Simulation summary

MnLiK$_{2}$P$_{2}$ in #72 by r2SCAN -> plasma energy 1.51 eV, r.m.s. Fermi speed 2.76 ×10⁵ m/s, ρλ 65.4 ×10⁻¹⁶ Ω m², lowest plasma frequency ω$_{p}$ 0.60 eV, highest plasma frequency ω$_{p}$ in any direction 2.15 eV, product of resistivity and electron mean free path along the most favourable axis 33.1 ×10⁻¹⁶ Ω m²
Sc2Pt9Zn in P4/mmm by r2SCAN -> plasma energy 4.53 eV, r.m.s. Fermi speed 3.99 ×10⁵ m/s, ρλ 10.5 ×10⁻¹⁶ Ω m², lowest plasma frequency ω$_{p}$ 3.64 eV, highest plasma frequency ω$_{p}$ in any direction 4.91 eV, product of resistivity and electron mean free path along the most favourable axis 8.96 ×10⁻¹⁶ Ω m²
Fe$_{3}$MnSc$_{2}$ in #194 by r2SCAN -> plasma energy 1.72 eV, r.m.s. Fermi speed 1.50 ×10⁵ m/s, ρλ 27.3 ×10⁻¹⁶ Ω m², lowest plasma frequency ω$_{p}$ 1.42 eV, highest plasma frequency ω$_{p}$ in any direction 1.85 eV, product of resistivity and electron mean free path along the most favourable axis 24.1 ×10⁻¹⁶ Ω m²
Al$_{2}$YGe$_{2}$ in #164 by r2SCAN -> plasma energy 4.85 eV, r.m.s. Fermi speed 8.08 ×10⁵ m/s, ρλ 17.9 ×10⁻¹⁶ Ω m², lowest plasma frequency ω$_{p}$ 1.88 eV, highest plasma frequency ω$_{p}$ in any direction 5.79 eV, product of resistivity and electron mean free path along the most favourable axis 12.8 ×10⁻¹⁶ Ω m²
Ga$_{2}$Co$_{2}$La$_{2}$C in #12 by r2SCAN -> plasma energy 2.02 eV, r.m.s. Fermi speed 2.48 ×10⁵ m/s, ρλ 33.1 ×10⁻¹⁶ Ω m², lowest plasma frequency ω$_{p}$ 1.66 eV, highest plasma frequency ω$_{p}$ in any direction 2.31 eV, product of resistivity and electron mean free path along the most favourable axis 26.7 ×10⁻¹⁶ Ω m²
Pt$_{2}$CoMn in #123 by r2SCAN -> plasma energy 4.71 eV, r.m.s. Fermi speed 5.51 ×10⁵ m/s, ρλ 13.2 ×10⁻¹⁶ Ω m², lowest plasma frequency ω$_{p}$ 4.70 eV, highest plasma frequency ω$_{p}$ in any direction 4.75 eV, product of resistivity and electron mean free path along the most favourable axis 11.9 ×10⁻¹⁶ Ω m²
ZnCu$_{2}$Sr in #166 by r2SCAN -> plasma energy 6.10 eV, r.m.s. Fermi speed 8.18 ×10⁵ m/s, ρλ 11.8 ×10⁻¹⁶ Ω m², lowest plasma frequency ω$_{p}$ 3.40 eV, highest plasma frequency ω$_{p}$ in any direction 7.07 eV, product of resistivity and electron mean free path along the most favourable axis 9.21 ×10⁻¹⁶ Ω m²
PtRhTiMg in #216 by r2SCAN -> plasma energy 4.74 eV, r.m.s. Fermi speed 4.22 ×10⁵ m/s, ρλ 9.73 ×10⁻¹⁶ Ω m²